crystal & system & method & remark & result \\
\hline
Si(110):Cl & reaction Ge2H6(g) + Cl* → GeH3* + GeH3Cl(g) (exchange with a surface group; the two bonds swap partners) at a surface Si atom, in-plane supercell area 1.25 nm² & HSE06-D3(BJ)//r²SCAN+rVV10 & not checked against measurements; includes the strain of a crowded layer & ΔE$_{ads}$ before reaction (negative if bound) -0.34 eV; reaction energy with both reactants and products at infinite separation 0.14 eV \\
Ge(100)-(2×1):H, one H per surface dimer atom & reaction Ge-H* + Hf(NMe2)4 → Ge-Hf(NMe2)3* + HNMe2 (ligand exchange on a hydrogen-ended surface), in-plane supercell area 1.28 nm² & rev-vdW-DF2//r²SCAN+rVV10 & not checked against measurements & ΔE$_{ads}$ before reaction (negative if bound) -0.61 eV; reaction energy with both reactants and products at infinite separation -0.45 eV; E$_{rxn}$ with the gaseous product still adsorbed, relative to the separated reactants -0.80 eV; desorption energy E$_{des}$ (gaseous product) 0.34 eV \\
α-quartz SiO$_{2}$(0001) with a geminal silanol density of 9.7 nm⁻² & etch step (*O)2SiCl2 + Cl2(g) → (*O)SiCl3 + *OCl (Cl2 breaking the Si-O back bond), A$_{cell}$ = 1.44 nm² & RPBE//r²SCAN+rVV10 & not checked against measurements & energy of adsorption before reaction (negative = favourable) 0.17 eV; reaction energy from separated reactants to product 2.84 eV \\
clean Si(001)-(2×1) & reaction H2O(g) → OH* + H* (dissociative adsorption) at neighbouring atoms of two dimers in one row (bare Ge and bare Ge), in-plane supercell area 2.36 nm² & r²SCAN+rVV10 & not checked against measurements; the adsorbed state is at another site & ΔE$_{ads}$ before reaction (negative if bound) -0.95 eV \\
hydroxylated monoclinic HfO$_{2}$($\bar{1}$11) (2.3 terminal OH nm⁻², 2.3 bridging OH nm⁻²) & etch step *Hf + *OH + HI(g) → *Hf-I + H2O(g) (HI turning OH into H2O), 1.31 nm² slab cell & ωB97M-V//r²SCAN+rVV10 & not checked against measurements & adsorption energy of the reactant in the initial state, negative when bound -0.58 eV; energy of the separated products relative to the separated reactants -0.48 eV; energy of reaction at the most favorable site found, from isolated reactants to desorbed products -0.55 eV; energy change from the separated reactants to the products as adsorbed, desorption not included -1.68 eV; desorption energy of the product molecule 1.20 eV \\
clean (111) surface of Pd & reaction SiMe3(NMe2) → SiMe3* + NMe2* (dissociative adsorption), in-plane supercell area 1.05 nm² & RPBE//r²SCAN+rVV10 & not checked against measurements; its electronic state is in doubt & ΔE$_{ads}$ before reaction (negative if bound) 0.58 eV; reaction energy relative to the separated reactants 1.29 eV; reaction energy at the most stable site found, from separated reactants to product 0.76 eV \\
hydroxylated bixbyite In2O3(111), with 3.4 bridging OH per nm² & etch step HF(g) → F (on 1 In) + H (on 1 O) (HF splitting its H-F bond, starting over In and O), 1.78 nm² cell & RPBE//r²SCAN+rVV10 & not checked against measurements & energy of adsorption before reaction (negative = favourable) -0.62 eV; reaction energy from separated reactants to product -0.89 eV \\
bare alpha-Al$_{2}$O$_{3}$(1$\bar{1}$02) & etch step HCl(g) → Cl (on 1 Al) + H (on 1 O) (HCl splitting its H-Cl bond, starting over Al and O), 1.22 nm² slab cell & RPBE//r²SCAN+rVV10 & not checked against measurements & adsorption energy of the reactant in the initial state, negative when bound -0.07 eV; reaction energy from the separated reactants to the product -1.46 eV \\
otherwise H-covered Si(001)-2×1, with one Ga atom just under the site & reaction Ge2H6(g) → GeH3* + GeH3* (dissociative adsorption) at the two atoms of one dimer (bare Si and bare Si), 2.36 nm² cell & r²SCAN+rVV10 & not checked against measurements & ΔE$_{ads}$ before reaction (negative if bound) -0.46 eV; reaction energy at the most stable site found, from separated reactants to product -1.92 eV \\
4H-SiC(0001), with one H on each top Si atom & etch step (*C)2SiF2 + HF(g) → (*C)SiF3 + *CH (HF breaking the Si-C back bond; once the site has reacted with 1 HF), 0.98 nm² cell & r²SCAN+rVV10 & not checked against measurements; on the hexagonally stacked one of this polytype's two terraces & energy of adsorption before reaction (negative = favourable) -0.22 eV \\
(110) ZnF$_{2}$ & ligand transfer F* + AlCl(CH3)2 → Cl* + AlF(CH3)2, which hands Cl to a top Zn atom (originally bonded to 5 F), 1.65 nm² slab cell & ωB97M-V//r²SCAN+rVV10 & not checked against measurements & adsorption energy of the reactant in the initial state, negative when bound -2.10 eV; energy change from the separated reactants to the products as adsorbed, desorption not included -1.79 eV; ΔE$_{rxn}$ (separated reactants → separated products, lowest-energy surface configuration found) -0.50 eV \\
clean (110) surface of Mo & reaction CoCp(CO)2 → Co(C5H5)(CO)* + CO* (dissociative adsorption), in-plane supercell area 1.12 nm² & r²SCAN+rVV10 & not checked against measurements & ΔE$_{ads}$ before reaction (negative if bound) -4.54 eV; reaction energy relative to the separated reactants -4.57 eV; reaction energy at the most stable site found, from separated reactants to product -4.97 eV \\
β-Si$_{3}$N$_{4}$(0001) with 6.0 × 10¹⁴ OH/cm² and 6.0 × 10¹⁴ NH/cm² & etch step (*N)2(*NH)SiF + HCl(g) → (*N)(*NH)SiClF + *NH (HCl breaking the Si-N back bond (to *N)), A$_{cell}$ = 1.50 nm² & HSE06-D3(BJ)//r²SCAN+rVV10 with a ωB97M-V cluster correction & not checked against measurements; the surface is metastable, as it has a lower form & energy of adsorption before reaction (negative = favourable) -0.27 eV; reaction energy from separated reactants to product 1.20 eV \\
H/Ge(001)-(2×1) & reaction PH3(g) + H* → PH2* + H2(g) (exchange with a surface group; the two bonds swap partners) at a surface Sn atom next to Ge, in-plane supercell area 2.56 nm² & ωB97M-V//r²SCAN+rVV10 & not checked against measurements & ΔE$_{ads}$ before reaction (negative if bound) -0.23 eV; reaction energy with both reactants and products at infinite separation -0.34 eV; E$_{rxn}$ with the gaseous product still adsorbed, relative to the separated reactants -0.41 eV; desorption energy E$_{des}$ (gaseous product) 0.07 eV \\
clean silicon (001) 2×1 surface with one antimony atom in the nearest like top-layer site not bonded to the site & reaction SiH2Cl2(g) → SiHCl2* + H* (dissociative adsorption) at the two atoms of one dimer (bare Si and bare Si), in-plane supercell area 2.36 nm² & HSE06-D3(BJ)//r²SCAN+rVV10 & not checked against measurements & ΔE$_{ads}$ before reaction (negative if bound) -0.59 eV; reaction energy relative to the separated reactants -2.58 eV; reaction energy at the most stable site found, from separated reactants to product -2.69 eV \\
clean (11$\bar{2}$0) surface of GaN & reaction In(CH3)3(g) → In(CH3)2* + CH3* (dissociative adsorption; In(CH3)2 goes to the N atom and CH3 to the Ga atom) at two bonded surface atoms (bare Ga and bare N), in-plane supercell area 1.14 nm² & HSE06-D3(BJ)//r²SCAN+rVV10 & not checked against measurements & ΔE$_{ads}$ before reaction (negative if bound) -2.05 eV; reaction energy relative to the separated reactants -2.29 eV \\
H-covered diamond(001)-2×1 & reaction CH3(g) + H* → CH4(g) (abstraction by a radical) at a surface C atom, in-plane supercell area 1.01 nm² & ωB97M-V//r²SCAN+rVV10 & not checked against measurements & ΔE$_{ads}$ before reaction (negative if bound) -0.13 eV; reaction energy with both reactants and products at infinite separation -0.04 eV; E$_{rxn}$ with the gaseous product still adsorbed, relative to the separated reactants -0.20 eV; desorption energy E$_{des}$ (gaseous product) 0.16 eV \\
non-crystalline InGaZnO$_{4}$ with 6.9 surface OH per nm² & reaction O-Si(OEt)3* + H2O → O-Si(OH)(OEt)2* + EtOH (co-reactant's ligand exchange; following O-H* + Si(OEt)4 → O-Si(OEt)3* + EtOH; the grafted Si is bonded to one O of the surface), in-plane supercell area 1.16 nm² & rev-vdW-DF2//r²SCAN+rVV10 & not checked against measurements; one patch of a glass that a learned potential made & ΔE$_{ads}$ before reaction (negative if bound) -0.83 eV; reaction energy with both reactants and products at infinite separation 0.19 eV; energy of reaction from isolated reactants to isolated products, at the best site identified 0.00 eV; E$_{rxn}$ with the gaseous product still adsorbed, relative to the separated reactants -0.50 eV; desorption energy E$_{des}$ (gaseous product) 0.70 eV \\
CaF2(111) & ligand transfer F* + SiCl4 → Cl* + SiFCl3, which hands Cl to a top Ca atom (originally bonded to 7 F), 1.52 nm² cell & RPBE//r²SCAN+rVV10 & not checked against measurements & adsorption energy of the reactant in the initial state, negative when bound 0.70 eV; energy of the separated products relative to the separated reactants -0.45 eV; energy change from the separated reactants to the products as adsorbed, desorption not included -0.13 eV; desorption energy of the product molecule -0.32 eV \\